Calculated properties

1. Cs2NH5 (Cm): BLYP+D3(BJ) (remark: doubtful: it relaxed to a cell whose proportions differ from the given one's by over 8%) min. optical phonon freq. at Γ (imag. as negative) 37.84 cm^-1
2. monoclinic Cs2NbBr2I4 (C2/m): DFT (PBEsol) min. optical phonon freq. at Γ (imag. as negative) 21.65 cm^-1
3. rhombohedral RhPt2Sn4 (R-3m): PET-OMAD-S (machine-learned potential) min. optical phonon freq. at Γ (imag. as negative) 56.84 cm^-1
4. hexagonal Ta2CoAl3 (P6_3/mmc): EAM (force field) (remark: doubtful: it relaxed to a cell whose proportions differ from the given one's by over 8%) min. optical phonon freq. at Γ (imag. as negative) -64.64 cm^-1
5. orthorhombic VRh5 (Cmmm): DFT (PBEsol) min. optical phonon freq. at Γ (imag. as negative) 146.1 cm^-1
6. trigonal TlGeSbBr6 (P312): DFT (PBEsol) min. optical phonon freq. at Γ (imag. as negative) 14.89 cm^-1
7. tetragonal Sc5Au4In (P4/mmm): PET-MAD-S 1.6 (machine-learned potential) min. optical phonon freq. at Γ (imag. as negative) 35.57 cm^-1
8. triclinic Ag3Br2Cl2 (P-1): vdW-DF2 min. optical phonon freq. at Γ (imag. as negative) 27.25 cm^-1
9. Ti5VGa6 (Immm): DFT (PBEsol) min. optical phonon freq. at Γ (imag. as negative) 67.48 cm^-1
10. rhombohedral Zr2W2C3 (R-3m): DFT (PBEsol) min. optical phonon freq. at Γ (imag. as negative) 80.03 cm^-1
11. rhombohedral Ba2SrZn2Ga2 (R-3m): PET-OMat-S (machine-learned potential) min. optical phonon freq. at Γ (imag. as negative) 29.94 cm^-1
12. Hf5Ga (Cmmm): DFT (PBEsol) min. optical phonon freq. at Γ (imag. as negative) 73.82 cm^-1
13. orthorhombic La3Ni3Ge2 (Cmcm): DFT (PBEsol) min. optical phonon freq. at Γ (imag. as negative) 28.17 cm^-1
14. tetragonal BaAu2BiSb (P4/nmm): DFT (LDA) min. optical phonon freq. at Γ (imag. as negative) -40.84 cm^-1
15. tetragonal Ta5Nb4Ru (P4/mmm): DFT (PBEsol) min. optical phonon freq. at Γ (imag. as negative) 43.15 cm^-1
16. monoclinic SrPb2O2Cl2 (C2/m): rVV10 min. optical phonon freq. at Γ (imag. as negative) 51.50 cm^-1